r2SCAN+rVV10 run on rock salt AlN with Sr on 8.33% of the cation sites and Ti on 8.33% of the cation sites, stress-free, one quasi-random Al40Sr4Ti4N48 cell finished: V per cation = 18.39 Å³
PBEsol run on CuAl2 [I4/mcm], C16 structure, in shear on (011) along [11-1], other stresses relaxed (remark: not checked against measurements) finished: engineering shear strain γ at the ideal shear strength = 22.8 %
HISS run on near-interface Ga vacancy, Al₂SiO₅ on (0001) GaN, 6.1 Å into the GaN from interface 1, the Ga face, (0001), of GaN against Al2SiO5, at a site bonded to 4 N, Fermi level at the VBM of GaN, against α-Ga (remark: one site in one model; the defect moves or rebonds away from this site; not converged with the cell's size; a hybrid's energy for a metal is a doubtful reference; not checked against measurements) finished: E_f (q = +4) = 4.14 eV, E_f (q = +3) = 4.66 eV
rev-vdW-DF2 run on Mo(110), with half a layer of O in threefold hollows (2×1), band of the rock of CH3 bonded to N (mixed with the antisymmetric N-C stretch of CH3 bonded to N; the 3rd highest in wavenumber of 4 such; 2 modes per cell) at the reacting site after the step SiMe3(NMe2) → SiMe3* + NMe2*, 1.1 nm² cell (remark: not checked against measurements; the product may have lower forms) finished: infrared intensity per cell for polarization perpendicular to the surface = 0.2 km/mol